When a neutral N monovacancy (V_{N}) (next to 3 Si) in Zr3Si3N8 in R3 (28-atom host supercell) is calculated with GGA-PBEsol, the total magnetization of the cell is 0.945 μB and the maximum local spin moment is 0.067 μB.
We ran GGA-PBEsol on a (110) surface slab of GaBi (thickness of about 13 Å, with substitution of the outermost Bi by As) and found that its avg. NN distance rNN is 2.613 Å, its thickness excluding van der Waals radii is 11.02 Å and its nearest-neighbor distance between a substituted site and the rest of the film is 2.451 Å.
When TaVC in P3m1 is calculated with GGA-PBE, the frequency of the lowest Γ-point optical mode (negative values denote imaginary frequencies) is 175.5 cm^-1.
When Mg replacing Li (Mg_{Li}) (12-fold site) in Li4CaN2 in I4_1/amd (6.25% Mg doping) is calculated with GGA-PBEsol (remark: doubtful), the total magnetization of the cell is 0.117 μB and the maximum local spin moment is 0.007 μB.
When a sheet of SbVN2Cl2 in R3m (1 layer) is calculated with PBE+D3(BJ), the energy of cleavage is 0.3 J/m2.
We ran GGA-PBE on ZrTiLi2 in Imma (remark: doubtful: it includes the strain energy of another functional's geometry) and found that its ΔE_mix vs. P4/nmm ZrLi and P4/nmm TiLi is 12.35 meV/atom.
We ran GGA-PBEsol on S replacing P (S_{P}) (site 2 of 3) in TaNbMo4P6 in Cm (substitution level 1/12) and found that its N(E) within ~0.4 eV of EF is 0.443 states/eV per atom.
We ran GGA-PBE on rutile MnF2 and found that its unit cell dimension a is 4.935 Å and its c is 3.322 Å. When it is measured, a = 4.874, c = 3.31 Å (rutile, 295 K, neutron diffraction).